Q: What does r²SCAN give for the intrinsic stacking fault (ISF) on (111) in random fcc Cu0.833Ga0.167 (segregation-free) (remark: this method missed its lab check)?
A: The stacking fault energy is -14.2 mJ/m².

Q: What does HSE06 on r2SCAN geometries give for the APB on (110) in cubic InAs (F-43m, No. 216) (laterally shifted from the ideal geometry, 3% out-of-plane compression, constant-stress work term included) (remark: not checked against measurements; the cell has little or no gap)?
A: The fault energy per unit area is 446 mJ/m².

Task: estimate the r²SCAN result for the APB on (112) in cubic InSb (F-43m, No. 216) (after in-plane rigid-body translation from the ideal structure, average of two inequivalent boundaries) (remark: not checked against measurements; the two boundaries charge each other, so it depends on their spacing).
Answer: fault energy per unit area 325 mJ/m²

Q: What does r²SCAN give for the coherent twin boundary on (111) in GaSb (F-43m) (a rotation twin, with 2×10²⁰ free holes per cm³) (remark: not checked against measurements)?
A: The fault energy per unit area is 22.7 mJ/m².

Task: estimate the RPBE on r2SCAN geometries result for the intrinsic stacking fault on (111) in a random fcc Au0.917Pt0.083 alloy (without segregation) (remark: the same calculation in r2SCAN missed its lab check).
Answer: stacking fault energy 42.3 mJ/m²

Task: estimate the r²SCAN result for the inversion domain boundary of the type IDB* on (10-10) in BeO (P63mc) (remark: not checked against measurements).
Answer: fault energy per unit area 215 mJ/m²

Q: What does LDA on r2SCAN geometries give for the growth-type intrinsic stacking fault (I1) on (0001) in hexagonal ZnO (P63mc, No. 186) (ε_∥ = +2% (biaxial, in-plane, tension positive)) (remark: not checked against measurements)?
A: The fault energy per unit area is 40.1 mJ/m².

Q: What does LDA on r2SCAN geometries give for the coherent twin boundary on (111) in Si (Fd-3m) (with 2×10²⁰ free electrons per cm³) (remark: not checked against measurements)?
A: The fault energy per unit area is 10.0 mJ/m².

Q: What does PBEsol on r2SCAN geometries give for the intrinsic-type stacking fault on the (111) plane of cubic C (Fd-3m, No. 227) (compressed by 3% perpendicular to the plane, with the work term for that constant stress included) (remark: not checked against measurements)?
A: The fault energy per unit area is 498 mJ/m².

Task: estimate the LDA on r2SCAN geometries result for the (11-20) prismatic stacking fault in hexagonal CdS (P63mc, No. 186) (rigid-body shift (1/2)[1-101]) (remark: not checked against measurements).
Answer: fault energy per unit area 286 mJ/m²

Q: What does PBEsol on r2SCAN geometries give for the (111) CTB centred on an anion layer in cubic HfN (Fm-3m, No. 225) (remark: not checked against measurements)?
A: The fault energy per unit area is 1056 mJ/m².

Q: What does r²SCAN give for the CTB on (111) in cubic Al3Sc (Pm-3m, No. 221) (3% out-of-plane tensile strain, with work against the resulting constant stress counted in the energy) (remark: not checked against measurements)?
A: The fault energy per unit area is 96.3 mJ/m².

Q: What does LDA on r2SCAN geometries give for the coherent twin boundary on (111) in AlAs (F-43m) (a rotation twin, with 10×10²⁰ free holes per cm³) (remark: not checked against measurements)?
A: The fault energy per unit area is 6.4 mJ/m².

Task: estimate the LDA on r2SCAN geometries result for the I1 stacking fault on (0001) in Os (P63/mmc) (remark: not checked against measurements).
Answer: fault energy per unit area 417 mJ/m²

Q: What does HSE06 on r2SCAN geometries give for the I_2 stacking fault on (0001) in hexagonal GaN (P63mc, No. 186) (hole concentration 10×10²⁰ cm⁻³) (remark: not checked against measurements)?
A: The fault energy per unit area is 70.5 mJ/m².

Task: estimate the LDA on r2SCAN geometries result for the intrinsic-type stacking fault on the (111) plane of cubic SiC (F-43m, No. 216).
Answer: fault energy per unit area 0.0 mJ/m²

Task: estimate the r²SCAN result for the CTB on (111) in cubic CdTe (F-43m, No. 216) (rotational twin, n-type, carrier concentration 2×10^20 cm^-3) (remark: not checked against measurements).
Answer: fault energy per unit area 5.4 mJ/m²

Q: What does LDA on r2SCAN geometries give for the (11-20) prismatic stacking fault in hexagonal Ge (P63/mmc, No. 194) (rigid-body shift (1/2)[1-101]) (remark: not checked against measurements)?
A: The fault energy per unit area is 477 mJ/m².

Task: estimate the LDA on r2SCAN geometries result for the intrinsic-type stacking fault on the (111) plane of cubic GaP (F-43m, No. 216) (hole concentration 2×10²⁰ cm⁻³) (remark: not checked against measurements).
Answer: fault energy per unit area 40.3 mJ/m²

Task: estimate the PBEsol on r2SCAN geometries result for the extrinsic SF on (111) in cubic AlP (F-43m, No. 216) (remark: not checked against measurements).
Answer: fault energy per unit area 7.3 mJ/m²

Task: estimate the HSE06 on r2SCAN geometries result for the I3 (T2) fault on the (0001) plane of hexagonal InP (P63mc, No. 186) (remark: not checked against measurements).
Answer: fault energy per unit area -19.6 mJ/m²

Q: What does PBEsol on r2SCAN geometries give for the antiphase boundary on (110) in BN (F-43m) (after sliding sideways from the ideal structure, under 3% compressive strain along the plane's normal, counting the work against that constant stress) (remark: not checked against measurements)?
A: The fault energy per unit area is 6013 mJ/m².

Q: What does RPBE on r2SCAN geometries give for the coherent twin boundary on (112) in Mo (Im-3m) (under 3% compressive strain along the plane's normal, counting the work against that constant stress) (remark: not checked against measurements)?
A: The fault energy per unit area is 648 mJ/m².

Task: estimate the r²SCAN result for the extrinsic SF on (111) in cubic GaAs (F-43m, No. 216) (remark: not checked against measurements).
Answer: fault energy per unit area 50.9 mJ/m² and unrelaxed fault energy 52.8 mJ/m²

Task: estimate the r²SCAN result for the CTB on (111) in cubic ZnTe (F-43m, No. 216) (rotational twin, 3% compressive strain normal to the plane, including the work against the corresponding constant stress) (remark: not checked against measurements).
Answer: fault energy per unit area 16.7 mJ/m²

Q: What does PBEsol on r2SCAN geometries give for the I_2 stacking fault on (0001) in hexagonal Cd (P63/mmc, No. 194) (remark: not checked against measurements)?
A: The fault energy per unit area is 71.8 mJ/m².

Q: What does PBEsol on r2SCAN geometries give for the intrinsic stacking fault on (111) in a random fcc Ag0.5Pd0.5 alloy (without segregation) (remark: the same calculation in r2SCAN missed its lab check)?
A: The stacking fault energy is 67.6 mJ/m².

Q: What does HSE06 on r2SCAN geometries give for the extrinsic stacking fault on (0001) in InN (P63mc) (remark: not checked against measurements)?
A: The fault energy per unit area is 152 mJ/m².

Task: estimate the RPBE on r2SCAN geometries result for the I_2 stacking fault on (0001) in hexagonal Mg (P63/mmc, No. 194) (remark: not checked against measurements).
Answer: fault energy per unit area 33.2 mJ/m²

Task: estimate the PBEsol on r2SCAN geometries result for the coherent twin boundary on (112) in Nb (Im-3m) (after sliding sideways from the ideal structure, under 2% tensile biaxial strain in the plane) (remark: not checked against measurements).
Answer: fault energy per unit area 261 mJ/m²

Q: What does LDA on r2SCAN geometries give for the intrinsic-type stacking fault on the (111) plane of cubic BeSe (F-43m, No. 216)?
A: The fault energy per unit area is 28.2 mJ/m².

Q: What does PBEsol on r2SCAN geometries give for the coherent twin boundary on (111) in BAs (F-43m) (a rotation twin, with 10×10²⁰ free holes per cm³) (remark: not checked against measurements)?
A: The fault energy per unit area is -1.2 mJ/m².